Computed values

Q: What does r²SCAN with spin–orbit coupling give for holes in C5H12CuIN2S (P-1) (remark: The holes are so heavy that they may hop rather than move in bands, which the calculation assumes)?
A: The highest power factor normalised by the relaxation time at 300 K is 7.2 ×10¹⁰ W/(m K² s), the highest power factor normalised by the relaxation time at 600 K is 13 ×10¹⁰ W/(m K² s) and the highest power factor normalised by the relaxation time at 900 K is 14 ×10¹⁰ W/(m K² s).

Q: What does HSE06 give for conduction electrons in O4Se3Sm4 (Amm2)?
A: The maximum S²σ/τ at 300 K for abs(S) ≥ 100 μV/K is 15 ×10¹⁰ W/(m K² s).

Q: What does HSE06 with spin–orbit coupling give for conduction electrons in magnesium tantalate (Pbcn)?
A: The highest power factor normalised by the relaxation time at 300 K is 14 ×10¹⁰ W/(m K² s), the highest power factor normalised by the relaxation time at 600 K is 22 ×10¹⁰ W/(m K² s) and the highest power factor normalised by the relaxation time at 900 K is 23 ×10¹⁰ W/(m K² s).

Q: What does r²SCAN with spin–orbit coupling give for conduction electrons in Mg3O11Ta6 (P-3m1) (remark: The undoped crystal's own electrons and holes change the coefficient by 10 μV/K or more up to 10¹⁹ per cm³ at 600 K and up to 10²⁰ at 900 K, and the second set's often at heavier doping and lower temperature too. Those values hang on the gap, and on giving electrons and holes the same relaxation time. r2SCAN usually makes a gap too narrow. HSE06 gives these bands a gap of 1.17 eV)?
A: The highest power factor normalised by the relaxation time at 300 K is 14 ×10¹⁰ W/(m K² s), the highest power factor normalised by the relaxation time at 600 K is 24 ×10¹⁰ W/(m K² s) and the highest power factor normalised by the relaxation time at 900 K is 29 ×10¹⁰ W/(m K² s).

Q: What does HSE06 with spin–orbit coupling give for conduction electrons in Ba3Cu2K2S10Sb2 (C2/m)?
A: The highest power factor normalised by the relaxation time at 300 K is 8.4 ×10¹⁰ W/(m K² s), the highest power factor normalised by the relaxation time at 600 K is 19 ×10¹⁰ W/(m K² s) and the highest power factor normalised by the relaxation time at 900 K is 25 ×10¹⁰ W/(m K² s).

Q: What does HSE06 with spin–orbit coupling give for p-type carriers in magnesium indium oxide (P4122)?
A: The highest power factor normalised by the relaxation time at 300 K is 23 ×10¹⁰ W/(m K² s), the highest power factor normalised by the relaxation time at 600 K is 30 ×10¹⁰ W/(m K² s) and the highest power factor normalised by the relaxation time at 900 K is 30 ×10¹⁰ W/(m K² s).

Q: What does HSE06 with spin–orbit coupling give for p-type carriers in As4Ca3Ga2 (Pnnm)?
A: The maximum S²σ/τ at 300 K for abs(S) ≥ 100 μV/K is 2.2 ×10¹⁰ W/(m K² s), the maximum S²σ/τ at 600 K for abs(S) ≥ 100 μV/K is 8.4 ×10¹⁰ W/(m K² s) and the maximum S²σ/τ at 900 K for abs(S) ≥ 100 μV/K is 19 ×10¹⁰ W/(m K² s).

Task: estimate the r²SCAN with spin–orbit coupling result for conduction electrons in CaO8P2Sn (C2/m).
Answer: highest power factor normalised by the relaxation time at 300 K 3.4 ×10¹⁰ W/(m K² s), highest power factor normalised by the relaxation time at 600 K 9.2 ×10¹⁰ W/(m K² s) and highest power factor normalised by the relaxation time at 900 K 17 ×10¹⁰ W/(m K² s)